Simulation summary

solid Nb(C11H19N2)3Cl2 (C11H19N2 has SMILES CC(C)(C)c1cc(C(C)(C)C)[n-]n1), molecular crystal in the P21/c structure, primitive cell of 4 formula units
functional: r2SCAN-D4//rev-vdW-DF2
remark: the same calculation in rev-vdW-DF2 missed its lab check on differences between like compounds
magnitude of the static lattice energy (vibrations neglected): 149.5 kJ mol⁻¹
ΔH_sub(298 K) estimated as ΔE_static − 2RT: 144.5 kJ mol⁻¹
ΔE_disp (D4 part of the static sublimation energy): 112.7 kJ mol⁻¹

HfO₂ [Pca2₁, #29], V_O-Y_Hf, charge +2, spin 1/2, on the O site with 3 Hf at a mean 2.10 Å, about C1 symmetry, nucleus: Hf with 7 O at 2.01 to 2.25 Å, 3.09 Å from the atom with the most spin
functional: HSE06
remark: the electron may be partly the host's own
Voronoi spin population of the atom: -0.006 electrons
d contribution to the site's PAW-sphere spin magnetisation: -0.006 electrons

a-SiO₂ surface at a coverage of 4.1 F nm⁻², etch step (*O)2SiF2 + CHF3(g) → (*O)SiF3 + *OCHF2 (CHF3 breaking the Si-O back bond; once the site has reacted with 1 HF), cleavage of the 1.60 Å bond of the Si initially coordinated by F at 1.56 and 1.57 Å and O at 1.60 and 1.60 Å, cell area 1.45 nm²
functional: HSE06-D3(BJ)//r2SCAN+rVV10 with a ωB97M-V cluster correction
remark: r2SCAN+rVV10 missed its lab check on barriers; one patch of a glass that a learned potential made; one site of one small amorphous model; the surface is metastable, as it has a lower form
Ea (from the adsorbed state): 2.65 eV
transition-state energy minus the sum of the isolated reactant energies: 2.36 eV
reverse activation energy: 2.69 eV
Ea,overall (largest value of later-state energy minus earlier-state energy): 2.65 eV

monoclinic ZrO₂ [P2₁/c, #14], Hf_Zr-F_O, charge 0, spin 1/2, on the O site with 3 Zr at a mean 2.09 Å, about C1 symmetry, nucleus: Zr with 7 O at 2.09 to 2.28 Å, 3.37 Å from the atom with the most spin
functional: HSE06
remark: hardly checked against measurements for such a metal; the orbital term is left out, and may be large; the isotropic part lacks core polarization
anisotropic component (A∥ − A_iso)/2 of the ⁹¹Zr hyperfine tensor: -4.38 MHz

hydroxylated hexagonal La2O3(0001), with 10.0 OH per nm², Al atom (in C4H10AlO; bonded to O and C, and to 2 O of the surface) of the adsorbed product of the step O-H* + AlMe2(OiPr) → O-AlMe(OiPr)* + CH4, coverage 0.83 per nm²
functional: r2SCAN ΔSCF on r2SCAN+rVV10 geometries
remark: not checked against measurements; one of several forms of this termination; the surface is metastable, as it has a lower form; the product may have lower forms
initial-state part of the Al 2p3/2 shift (relative to Al bonded to O and 2 C in gaseous AlMe2(OiPr)): -1.43 eV

the reaction Rh(EtCp)(cod)* → Rh(cyclo[C(CHCH3)CHCHCHCH])(cod)* + H* on Rh(211) precovered with 7.9 O per nm², 1.78 nm² cell, cod: 1,5-cyclooctadiene
functional: rev-vdW-DF2
remark: this method missed its lab check on clean surfaces' barriers; the barrier may be too high, as the path starts above the reactants' lowest state; the surface itself rearranges; the layer rearranges into a higher form than its reference, and a lower one may exist
Ea from the adsorbed reactant: 1.44 eV

GaN [P6₃mc, #186], substitutional Be on the Ga site at a pure-edge threading dislocation (b = a), Burgers vector 1/3⟨11-20⟩, line along [0001], glide plane (1-100), core structure: 5/7 ring, one defect per 10.4 Å of line
functional: r2SCAN
remark: this method missed its lab check in Si
Eb to the dislocation, attraction positive, EF − E_VBM = 51% of Eg, q = +1 at the core and -1 in the bulk: 1.67 eV
dislocation binding energy of the defect with charge -1, positive if attractive: 1.05 eV

amorphous HfO2 on monolayer WS2, S atom (bonded to 3 W at 2.37 to 2.38 Å; 3.2 Å from the defect's centre; 1.4 Å into the monolayer WS2 from the other interface) at an S vacancy (charge -1; spin moment 1 μB; 1.5 Å into the monolayer WS2 from the interface) in a stack
functional: PBEsol ΔSCF on HSE06+D3(BJ) geometries
remark: atoms' shifts narrowly missed their lab check; one small model of the interface; the mean of any spin-split line
S 2p BE shift vs. the same atom without the defect: -0.50 eV

PtAl₂ [Fm3̄m, #225], Sᵢ, S kicks out one Pt and occupies its site, H₂S and H₂ partial pressures of 1 bar each, neglecting compound formation
functional: RPBE on rescaled r2SCAN geometries
remark: not checked against measurements; the lowest interstitial has a host atom off its site, which may take a high barrier to reach; in the undisturbed crystal it would dissolve less, bind to vacancies much more strongly and perhaps move faster
log10 of the equilibrium concentration of dissolved S in atoms per host atom at 100 °C: -7.0
log10 of the equilibrium concentration of dissolved S in atoms per host atom at 400 °C: -4.6
log10 of the equilibrium concentration of dissolved S in atoms per host atom at 800 °C: -3.4

amorphous indium gallium zinc oxide with an atomic ratio of In:Ga:Zn = 3:1:1, O atom (bonded to 2 In, 1 Ga and 1 Zn; 2.96 Å from the defect) at an O vacancy with one H 3.9 Å away (charge -1; as H on metal; the missing O was bonded to 2 In and 1 Zn; the metals nearest to the vacant site are Ga at 1.1 Å, Zn at 1.8 Å, Zn at 2.0 Å, In at 3.3 Å and Zn at 3.4 Å)
functional: r2SCAN
remark: such values missed their lab check; a learned potential made the glass; it may ionize in a larger cell; metals trap two of the electrons, and in HSE06 such forms are almost never as stable as charge +1
¹⁷O C_Q: -3.07 MHz
EFG asymmetry parameter η: 0.50

amorphous In-Ga oxide (In:Ga = 2:1), In atom (bonded to 5 O; 3.21 Å from the defect) at interstitial H (charge -1; as H on metal; nearest metals In at 1.9 Å, In at 1.9 Å, Ga at 2.3 Å, In at 3.2 Å and Ga at 3.3 Å)
functional: LAK on r2SCAN geometries
remark: such values missed their lab check, which had only other elements; a learned potential made the glass; usually not the lowest form at this charge
C_Q(¹¹⁵In): 198 MHz

orthorhombic Sb₂Se₃, Cl_Se, 4c Wyckoff site, 3 Sb neighbors at an average of 2.76 Å, chemical potentials referenced to the elemental phases (Δμi = 0)
functional: rev-vdW-DF2 with HSE06 band edges
remark: a lower state may be missing; not checked against measurements
energy of defect formation with the Fermi level at the gap centre: -0.92 eV
most stable charge state with the Fermi level at midgap: 1 e

c-Si, Te_Si-N_Si, minimum-energy configuration at every charge state
functional: DD-r2SCAN
relaxation volume at charge +1, Fermi level at the top of the valence band: -9.2 Å^3
relaxation volume ΔV_rel of the +1 charge state, Fermi energy at the conduction band edge: -11.9 Å^3
biaxial strain coefficient of the formation energy ((001) plane, tensile strain positive) in charge state +1, Fermi energy at the valence-band maximum: 72 meV/%
dE_f/dε for uniaxial stress ∥ [110] (ε > 0 in tension, q = +1, EF = E_VBM, min. over orientations): -46 meV/%
strain coefficient of the formation energy (tension positive) for uniaxial loading along [110] with free lateral relaxation, most positive over orientations, charge +1, Fermi level at EV: 113 meV/%

bare 4H-SiC(11-20), Si atom (in Cl3Si; bonded to 3 Cl, and to C of the surface) of reacted SiCl4 (split into Cl3Si (on C and Si) and Cl (on Si)), coverage 0.93 per nm²
functional: PBEsol ΔSCF on r2SCAN+rVV10 geometries
remark: not checked against measurements; other products may be lower; less sure, as electrons probably drifted into a level that the hole pulls down
XPS chemical shift of Si 2p3/2 vs. Si bonded to 4 Cl in SiCl₄(g): -1.55 eV

amorphous oxide of In and Zn in the atomic ratio 1:1, O atom (bonded to 3 In and 1 Zn; 3.54 Å from the defect) at interstitial H (charge -1; as a hydroxyl; nearest metals Zn at 2.3 Å, Zn at 2.5 Å, In at 2.8 Å, Zn at 3.3 Å and In at 3.3 Å)
functional: LAK on r2SCAN geometries
remark: such values missed their lab check; a learned potential made the glass; it may ionize in a larger cell; metals trap two of the electrons, and in HSE06 such forms are almost never as stable as charge +1
¹⁷O C_Q: 1.11 MHz

K on Ni's site in amorphous Ni60Nb40, mean over sites
functional: r2SCAN
remark: a learned potential made the glass
Bader charge of K: 0.47 e
volume assigned to potassium by Bader partitioning of the charge density: 13.4 Å^3
K magnetic moment: 0 μB
separation of the potassium atom from its closest neighbor: 2.55 angstrom

diamond-cubic Ge [Fd3̄m, #227], Mn_Ge, charge-neutral, N↑ − N↓ = 3
functional: HSE06 (partly with r2SCAN force constants) + T-matrix and Boltzmann transport
remark: the same calculation in r2SCAN missed its lab check; leaves out scattering by the defect's spin or reorientation; from a small supercell, whose images affect the defect strongly
300 K lattice thermal conductivity at a defect density of 1E17 cm-3: 66.2 W/m·K
phonon heat conductivity for 1 × 10¹⁸ defects per cubic centimetre at room temperature: 64.3 W/m·K
lattice thermal conductivity κl (300 K, 1e19 defects/cm³): 53.8 W/m·K
lattice thermal conductivity at room temperature for a defect concentration of 1 × 10²⁰ cm⁻³: 30.8 W/m·K
lattice thermal conductivity (LTC) with 1 × 10^21 defects/cm^3 at room temperature: 11.2 W/m·K

Pd in place of one Si atom 4.2 Å below the Si-terminated MnP-type RhSi(011) surface, axes b < a < c
functional: BEEF-vdW on rescaled rev-vdW-DF2 geometries
remark: the same calculation in rev-vdW-DF2 missed its lab check on pure metals
E_f(Pd_Si) with respect to solid Pd and Si: 2.91 eV

reaction Hf(CH3O)(MeCp)2(CH3)* + H* → Hf(CH3O)(MeCp)(CH3)* + MeCpH* on Si-terminated HfSi(210) (axes b < c < a), MeCpH: 1-methylcyclopentadiene
functional: harmonic transition-state theory on rev-vdW-DF2
remark: this method missed its lab check on barriers; the path may rise further; only an estimate, as no saddle converged
log₁₀(k1/s⁻¹), forward step, per site with θ = 1 for each adsorbed reactant, T = 200 °C: -2.9
log₁₀(k1/s⁻¹), forward step, per site with θ = 1 for each adsorbed reactant, T = 300 °C: 0.0
log₁₀(k1/s⁻¹), forward step, per site with θ = 1 for each adsorbed reactant, T = 400 °C: 2.1
base-10 logarithm of the per-site reverse rate constant in s⁻¹ at 300 °C and unit coverages: -6.1

β-Ga2O3 [C2/m], interstitial O, net spin 1 μB at charge -1 and 0 μB at charge -2, in a metastable form at charge -2
functional: HSE06
remark: one charge is never the lowest (negative U)
mass-weighted displacement ΔQ between charge states -1 and -2: 5.03 amu^½ Å
maximum ionic displacement between the -1 and -2 charge states: 0.41 angstrom

HCOOH* → COOH* + H* on Mo(110) already carrying 3.6 × 10¹⁴ PF₃/cm², lateral cell area: 1.12 nm²
functional: RPBE//rev-vdW-DF2
remark: not checked against measurements
ΔrE for separately adsorbed species: -0.71 eV

reaction TiCpCl3* + SiI3* → TiCpCl2* + SiClI3* on Si/Ti-terminated Ti5Si3(0001)
functional: optB88-vdW//rev-vdW-DF2
remark: this method puts whole depositions too far uphill; the program warned about an electronic state; an adsorbate's ring lies on the surface, and has nearly left its metal; an adsorbed state has a lower form, perhaps behind a barrier; a pose with a barely broken bond is lower
ΔrE for separately adsorbed species: 0.95 eV

bare, unpassivated (110) GaAs, Ga atom (in C4H10Ga; bonded to 2 C, and to 2 As of the surface) of reacted GaEt3 (split into C4H10Ga (on As) and C2H5 (on Ga)), adsorption density 0.74 nm⁻²
functional: r2SCAN ΔSCF on r2SCAN+rVV10 geometries
remark: its lab check passed, but had no case like this; other products may be lower
ΔEB(Ga 2p3/2) relative to the substrate line: -0.02 eV
Ga 2p3/2 core-level shift excluding final-state screening, relative to the same line of the substrate: -0.45 eV
Ga 2p3/2 final-state shift vs. the substrate line: 0.43 eV

Ti₂AlN [P6₃/mmc, #194], diffusion of interstitial chlorine
functional: RPBE on rescaled r2SCAN geometries
remark: not checked against measurements
activation barrier for 3D migration neglecting zero-point vibrational energy: 4.68 eV
Em for 3D diffusion (incl. r2SCAN ZPE): 4.67 eV